When GeIr2O6 [P-421m] is calculated with r2SCAN meta-GGA, the cell volume per atom is 10.2 Å³/atom.